Simulation summary

monoclinic C6Cr3Ti2W (C2/m), -4.5% axial strain in the [010] direction by PET-OMat-S (machine-learned potential) → average volume per atom 9.2 Å3/atom
orthorhombic Co2MnNi5 (Cmmm) by DFT (PBEsol) → average volume per atom 10.6 Å3/atom